Calculated properties

Within r2SCAN with HSE06 band edges, interstitial Se in Cu3SbSe3 (Pnma) is found to have a transition level above valence band (0/-1) of 0.92 eV, a transition level below conduction band (0/-1) of 0.39 eV, a transition level above valence band (-1/-2) of 1.15 eV and a transition level below conduction band (-1/-2) of 0.17 eV.